{"compound": "a C vacancy with added 3 H near the interface of nitrided SiO2 on the polar faces of 4H-SiC", "system": "3.8 Å into the 4H-SiC from interface 1, the Si face, (0001), of 4H-SiC against nitrided SiO2", "method": "r2SCAN", "remark": "one site in one model; the same calculation in HSE06 missed its lab check", "(+1/0) charge transition level above the VBM of 4H-SiC [eV]": 1.65, "(0/-1) charge transition level above the VBM of 4H-SiC [eV]": 2.16}